First-principles data

Q: What does r2SCAN+rVV10 give for the reaction Ru(tmm)(CO)3 → Ru(tmm)(CO)2* + CO* (Ru(tmm)(CO)3 = tricarbonyl(trimethylenemethane)ruthenium) at a full inhibitor layer of ethanol (bound by EtOH → C2H5O* + ½ H2; 5.7 per nm²) on clean (0001) facet of Ru (1.57 nm² supercell) (remark: not checked against measurements; the inhibitors move aside, over an unknown barrier)?
A: The reaction energy (from the separated reactants to the adsorbed products) is -1.72 eV.

Task: estimate the optB88-vdW//rev-vdW-DF2 result for CH2CCHCCH* + O* -> CHCCHCCH* + OH* on Mo (110) (remark: not checked against measurements).
Answer: reaction energy (each species adsorbed separately) 0.46 eV

Q: What does rev-vdW-DF2 give for the reaction CH2C* → CHC* + H* on Rh(111) precovered with 6.0 CO per nm² (1.01 nm² cell) (remark: not checked against measurements)?
A: The reaction energy (each species adsorbed separately) is 0.59 eV.

Task: estimate the rev-vdW-DF2 result for Ta(C2H5)Br4* → Ta(C2H4)Br4* + H* on the Al-terminated Al3Ta(110) surface (remark: this method puts whole depositions too far uphill).
Answer: reaction energy (each species adsorbed separately) 0.33 eV

Task: estimate the rev-vdW-DF2 result for the bimolecular surface reaction of WCl5 and AlH2 adsorbates to WCl4 and AlH2Cl adsorbates on the (110) face of tungsten (remark: this method puts whole depositions too far uphill).
Answer: reaction energy (each species adsorbed separately) -0.89 eV

Task: estimate the r2SCAN+rVV10 result for the etch step (*O)3Hf(OH) + HF(g) → (*O)3HfF + H2O(g) (HF replacing OH; Hf in place of the reacting Si atom) on α-cristobalite SiO2(101) at a single-silanol coverage of 4.9 groups/nm² (1.63 nm² surface cell) (remark: not checked against measurements).
Answer: reaction energy (from the separated reactants to the separated products) -0.48 eV, reaction energy (from the separated reactants to the adsorbed products, before desorption) -1.22 eV and desorption energy of the gaseous product 0.74 eV

Task: estimate the RPBE//r2SCAN+rVV10 result for the reaction BH3(g) → BH2* + H* (dissociative adsorption) at two top atoms that surface each other across a trough (bare Si and bare Si) on otherwise hydrogen-covered silicon (110) surface (1.25 nm² surface cell) (remark: not checked against measurements).
Answer: reaction energy (from the separated reactants to the product) -1.80 eV

Task: estimate the optB88-vdW//rev-vdW-DF2 result for *MoO(NH3)Cl3 → *MoO(HCl)(NH2)Cl2 on β-Mo2N(001) (Mo/N termination) (remark: this method puts whole depositions too far uphill).
Answer: reaction energy (each species adsorbed separately) 1.07 eV

Q: What does rev-vdW-DF2 give for the reaction Ir(EtCp)(CO)2* → Ir(CO)2* + (EtCp)* on Ir(111) (remark: this method puts whole depositions too far uphill)?
A: The reaction energy (each species adsorbed separately) is -0.22 eV.

Task: estimate the RPBE//rev-vdW-DF2 result for the reaction AlH(CH3)Br* → AlHBr* + CH3* on Al-terminated γ-TiAl(110) (remark: this method puts whole depositions too far uphill).
Answer: reaction energy (each species adsorbed separately) 0.29 eV

Q: What does rev-vdW-DF2//r2SCAN+rVV10 give for the reaction N-H* + Hf(NMe2)4 → N-Hf(NMe2)3* + HNMe2 (Hf(NMe2)4 = tetrakis(dimethylamido)hafnium) at a full inhibitor layer of HCOOH (bound by HCOOH + NH2* → CHO2* + NH3; 4.3 per nm²) on a-Si3N4 slab terminated by NH2 (4.3 nm⁻²) and NH (4.3 nm⁻²) (1.16 nm² supercell) (remark: not checked against measurements; its edge-sharing tetrahedra may be unusually reactive; one patch of a glass that a learned potential made; the separated products may be too high; the slab has a lower form)?
A: The reaction energy (from the separated reactants to the separated products) is -0.76 eV.

Task: estimate the optB88-vdW//rev-vdW-DF2 result for cyclo[C(CHCH3)CHCHCHCH]* → cyclo[C(CCH3)CHCHCHCH]* + H* on Al/Ni-terminated NiAl(110) (remark: not checked against measurements).
Answer: reaction energy (each species adsorbed separately) 0.58 eV

Q: What does optB88-vdW//rev-vdW-DF2 give for SiH2N(C(CH3)(NCH3))(CH3)* → SiHN(C(CH3)(NCH3))(CH3)* + H* on the Si-terminated CoSi2(111) surface (remark: not checked against measurements)?
A: The reaction energy (each species adsorbed separately) is 0.07 eV.

Q: What does PBE0-D3(BJ) on r2SCAN+rVV10 geometries give for the reaction Al-O + NH3 → Al-NH2 + H-O of one molecule with one Al-O bond in amorphous Zr2Al2O7 (at one 1.85 Å bond picked for a low transition state, with the attacked Al bonded to 5 O, and the leaving O to 1 Al and 3 Zr at angles of 91°, 101° and 110° to the bond) (remark: the same calculation in r2SCAN+rVV10 missed its lab check on reaction energies; a learned potential made the glass; other bonds change too; the search is unsure in glasses with a metal; the attacked bond doesn't fully break)?
A: The reaction energy (from the free gas and the empty glass, negative if favourable) is 0.63 eV.

Task: estimate the rev-vdW-DF2 result for the reaction Zr(N(CH3)2)* + H* → Zr* + HN(CH3)2* on Si-terminated ZrSi2(021) (axes c < a < b) (remark: this method puts whole depositions too far uphill).
Answer: reaction energy (each species adsorbed separately) 0.98 eV

Task: estimate the r2SCAN on r2SCAN+rVV10 geometries result for the reaction Ga-O + H2 → Ga-H + H-O of one molecule with one Ga-O bond in a-InGaZnO4 (at one 2.13 Å bond picked for a low transition state, with the attacked Ga bonded to 5 O, and the leaving O to 2 Zn, 1 In and 1 Ga at angles of 93°, 121° and 129° to the bond) (remark: the same calculation in r2SCAN+rVV10 missed its lab check on reaction energies; a learned potential made the glass; the search is unsure in glasses with a metal; reducing the cations instead may be far more favourable).
Answer: reaction energy (from the free gas and the empty glass, negative if favourable) 0.82 eV

Q: What does r2SCAN on r2SCAN+rVV10 geometries give for the reaction Si-OH + H2O → Si-OH + H2O of one molecule with one Si-OH bond in SiO2 glass with six Si atoms per OH group (represented by Si36O75H6) (at one typical 1.6 Å bond of the attacked SiO4 unit, leaving O attached to 1 H and 1 Si, its other bond at 126° to this one) (remark: the same calculation in r2SCAN+rVV10 missed its lab check on reaction energies; the glass is a bond-switching model; an exchange, so it measures only a rearrangement of the glass)?
A: The reaction energy (from the free gas and the empty glass, with the by-product removed to the gas, negative if favourable) is 0.00 eV.

Task: estimate the RPBE//r2SCAN+rVV10 result for the reaction MeSO3H → CH3SO2* + HO* (MeSO3H = methanesulfonic acid) on clean TiN(100) surface (1.16 nm² supercell) (remark: not checked against measurements).
Answer: reaction energy (from the separated reactants to the adsorbed products) -2.75 eV

Q: What does rev-vdW-DF2 give for H2O* → OH* + H* on the Si-terminated Mo3Si(110) surface (remark: not checked against measurements)?
A: The reaction energy (each species adsorbed separately) is -0.28 eV.

Task: estimate the r2SCAN+rVV10 result for the reaction Si-H + HF → Si-F + H2 of one molecule with one Si-H bond in silicon-rich a-SiN:H ([H] = 13 at.%, cell composition Si52N56H16) (one representative 1.48 Å bond, attacked Si coordinated by 1 H and 3 N, leaving H by 1 Si) (remark: this method missed its lab check on reaction energies; the glass is a bond-switching model).
Answer: reaction energy (from the free gas and the empty glass, with the by-product removed to the gas, negative if favourable) -1.52 eV

Q: What does PBE0-D3(BJ) on r2SCAN+rVV10 geometries give for the reaction Al-N + H2O → Al-OH + H-N of one molecule with one Al-N bond in amorphous AlN (at one 1.86 Å bond picked for a low transition state, with the attacked Al bonded to 4 N, and the leaving N to 4 Al at angles of 86°, 107° and 162° to the bond) (remark: the same calculation in r2SCAN+rVV10 missed its lab check on reaction energies; a learned potential made the glass; other bonds change too; the search is unsure in glasses with a metal; the molecule falls apart with no barrier; the attacked bond doesn't fully break)?
A: The reaction energy (from the free gas and the empty glass, negative if favourable) is -1.61 eV.

Q: What does rev-vdW-DF2 give for CCCC* dissociation to 2 C2* on the Al termination of Al3Ti(110) (remark: not checked against measurements)?
A: The reaction energy (each species adsorbed separately) is 0.28 eV.

Task: estimate the HSE06-D3(BJ)//r2SCAN+rVV10 result for the reaction O-H* + MoCl5 → O-MoCl4* + HCl at a full inhibitor layer of trimethoxy(propyl)silane (bound by Si(nPr)(OMe)3 + H* → SiC5H13O2* + CH4O; 2.3 per nm²) on hydroxylated m-ZrO2(-111) surface (4.5 bridging OH/nm²) (1.33 nm² supercell) (remark: not checked against measurements; a product has no bond to the surface, and might desorb; a surface atom is drawn up, over an unknown barrier; other bonds change too).
Answer: reaction energy (from the separated reactants to the adsorbed products) -0.89 eV and reaction energy (from the separated reactants to the separated products) -0.40 eV

Task: estimate the RPBE//rev-vdW-DF2 result for the dissociation of adsorbed Al(CH3CH(CH2)CH3)(Cp) into adsorbed Al(CH3CH(CH2)CH3) and adsorbed Cp on the Al/Rh-terminated RhAl(110) surface (remark: this method puts whole depositions too far uphill).
Answer: reaction energy (each species adsorbed separately) -0.28 eV

Task: estimate the optB88-vdW//rev-vdW-DF2 result for the reaction SiCl2SiCl3* → SiCl3* + SiCl2* on Si-terminated TaSi2(10-12) (remark: not checked against measurements).
Answer: reaction energy (each species adsorbed separately) -0.27 eV

Q: What does r2SCAN+rVV10//rev-vdW-DF2 give for the reaction CH3NH2* → CH3NH* + H* on Si-terminated NbSi2(10-12) (remark: not checked against measurements; the surface itself rearranges)?
A: The reaction energy (each species adsorbed separately) is -0.83 eV.

Q: What does optB88-vdW//rev-vdW-DF2 give for the reaction AlH(N(CH3)3)* → Al(N(CH3)3)* + H* on Cu(111) (remark: this method puts whole depositions too far uphill)?
A: The reaction energy (each species adsorbed separately) is 0.20 eV.

Q: What does rev-vdW-DF2 give for the splitting of surface-bound Ta(HI)(NH)I into surface-bound Ta(NH)I and HI on the nitrogen-terminated (10-11) face of the epsilon phase of TaN (remark: this method puts whole depositions too far uphill)?
A: The reaction energy (each species adsorbed separately) is -0.27 eV.

Task: estimate the HSE06-D3(BJ)//r2SCAN+rVV10 result for the reaction O-H* + O-GaMe2* → (O)2GaMe* + CH4 (later ligand exchange; following O-H* + GaMe3 → O-GaMe2* + CH4; the grafted Ga is bonded to one O and one OH of the surface) on hydroxylated (110) face of rutile SnO2 with 4.7 terminal OH and 4.7 bridging OH per nm² (1.29 nm² surface cell) (remark: not checked against measurements; other bonds change too; sensitive to the slab's thickness).
Answer: reaction energy (to the separated products) 0.77 eV, reaction energy (to the adsorbed products, before desorption) 0.72 eV and desorption energy of the gaseous product 0.04 eV

Task: estimate the rev-vdW-DF2//r2SCAN+rVV10 result for the ligand transfer F* + GaCl3 → Cl* + GaFCl2, which hands Cl to a top Hf atom (originally bonded to 5 F and 3 O) on fluorinated m-HfO2(-111), F areal density 18.3 × 10¹⁴ cm⁻² (1.31 nm² surface cell) (remark: not checked against measurements; other bonds change too; the starting site has a lower form; the surface is metastable, as it has a lower form).
Answer: reaction energy (from the separated reactants to the separated products) 0.75 eV, reaction energy (from the separated reactants to the adsorbed products, before desorption) -0.18 eV and desorption energy of the gaseous product 0.93 eV

Q: What does HSE06-D3(BJ)//r2SCAN+rVV10 give for the reaction WCl5 → WCl4* + Cl* on amorphous Al2O3 with 7.2 OH/nm² (1.11 nm² supercell) (remark: not checked against measurements; one patch of a glass that a learned potential made; other bonds change too; the product is barely a minimum; the slab has a lower form)?
A: The reaction energy (from the separated reactants to the adsorbed products) is -2.06 eV.

Task: estimate the RPBE//rev-vdW-DF2 result for the reaction NiCp(NO)* → Ni(Cp)* + NO* on Ni/Si-terminated NiSi(111) (remark: this method puts whole depositions too far uphill).
Answer: reaction energy (each species adsorbed separately) -0.72 eV